Simulation summary

According to DFT (r2SCAN), tetragonal SrAg$_{4}$Zn$_{2}$ in #139 has a shear modulus of 19.8 GPa, a Young's modulus of 54.3 GPa, a Poisson ratio of 0.38, a density of 8.01 g/cm³, a hydrostatic bulk modulus of 72.6 GPa and a universal anisotropy index of 0.98.

According to DFT (r2SCAN), tetragonal MnPt$_{12}$Zn$_{3}$ in #123 has a shear modulus of 80.0 GPa, a Young's modulus of 215 GPa, a Poisson ratio of 0.35, a density of 18.2 g/cm³, a hydrostatic bulk modulus of 233 GPa and a universal anisotropy index of 0.48.

According to r²SCAN+U, MgNiSi2O6 in C2/c has a shear modulus of 82.7 GPa, a Young's modulus of 206 GPa, a Poisson ratio of 0.24, a density of 3.89 g/cm³, a hydrostatic bulk modulus of 125 GPa and a universal anisotropy index of 0.53.

According to DFT (r2SCAN), tetragonal hafnium germanate in #141 has a shear modulus of 95.5 GPa, a Young's modulus of 251 GPa, a Poisson ratio of 0.31, a density of 7.52 g/cm³, a hydrostatic bulk modulus of 219 GPa and a universal anisotropy index of 1.1. Experiment gives HfGeO4 (I41/a) a bulk modulus of 242 GPa.

According to r²SCAN+rVV10, Ca3SnSe4 in Cmmm has a shear modulus of 33.4 GPa, a Young's modulus of 83.1 GPa, a Poisson ratio of 0.24, a density of 4.37 g/cm³, a hydrostatic bulk modulus of 54.0 GPa and a universal anisotropy index of 0.83.

According to DFT (r2SCAN), orthorhombic YCu$_{2}$Al$_{5}$ in #71 has a shear modulus of 66.8 GPa, a Young's modulus of 164 GPa, a Poisson ratio of 0.23, a density of 4.37 g/cm³, a hydrostatic bulk modulus of 101 GPa and a universal anisotropy index of 0.02.

At the DFT (r2SCAN) level, tetragonal Pd$_{2}$SbO$_{6}$ in #136 shows a shear modulus of 77.5 GPa, a Young's modulus of 207 GPa, a Poisson ratio of 0.34, a density of 7.07 g/cm³, a hydrostatic bulk modulus of 206 GPa and a universal anisotropy index of 2.6.

At the DFT (r2SCAN) level, orthorhombic ScZrAg$_{6}$ in #25 shows a shear modulus of 38.0 GPa, a Young's modulus of 102 GPa, a Poisson ratio of 0.34, a density of 8.94 g/cm³, a hydrostatic bulk modulus of 109 GPa and a universal anisotropy index of 0.45.

At the DFT (r2SCAN) level, orthorhombic La$_{3}$Ga$_{2}$Al$_{9}$ in #71 shows a shear modulus of 48.4 GPa, a Young's modulus of 118 GPa, a Poisson ratio of 0.22, a density of 4.52 g/cm³, a hydrostatic bulk modulus of 71.0 GPa and a universal anisotropy index of 0.24.

According to DFT (r2SCAN), La2Rh2AsPO2 in P4mm has a shear modulus of 45.3 GPa, a Young's modulus of 118 GPa, a Poisson ratio of 0.30, a density of 7.22 g/cm³, a hydrostatic bulk modulus of 99.0 GPa and a universal anisotropy index of 0.29.

At the DFT (r2SCAN) level, cubic BaCoIn$_{3}$ in #221 shows a shear modulus of 34.6 GPa, a Young's modulus of 85.6 GPa, a Poisson ratio of 0.24, a density of 6.95 g/cm³, a hydrostatic bulk modulus of 54.3 GPa and a universal anisotropy index of 1.1.

At the DFT (r2SCAN) level, SrMg11Pt in C2/m shows a shear modulus of 20.3 GPa, a Young's modulus of 52.6 GPa, a Poisson ratio of 0.30, a density of 3.05 g/cm³, a hydrostatic bulk modulus of 42.7 GPa and a universal anisotropy index of 1.1.

According to DFT (r2SCAN), SrZrF6 in Fm-3m has a shear modulus of 18.8 GPa, a Young's modulus of 50.2 GPa, a Poisson ratio of 0.34, a density of 2.79 g/cm³, a hydrostatic bulk modulus of 51.4 GPa and a universal anisotropy index of 12.

At the DFT (r2SCAN) level, Sc3ZrN4 in Cmmm shows a shear modulus of 175 GPa, a Young's modulus of 417 GPa, a Poisson ratio of 0.19, a density of 5.08 g/cm³, a hydrostatic bulk modulus of 226 GPa and a universal anisotropy index of 0.00.

At the r²SCAN+rVV10 level, C7H9NO2 in P-1 shows a shear modulus of 7.6 GPa, a Young's modulus of 19.7 GPa, a Poisson ratio of 0.30, a density of 1.50 g/cm³, a hydrostatic bulk modulus of 15.0 GPa and a universal anisotropy index of 3.3.

At the r²SCAN+rVV10 level, orthorhombic Sr$_{2}$BiGaSe$_{5}$ in #36 shows a shear modulus of 22.8 GPa, a Young's modulus of 58.5 GPa, a Poisson ratio of 0.28, a density of 5.75 g/cm³, a hydrostatic bulk modulus of 44.5 GPa and a universal anisotropy index of 0.87.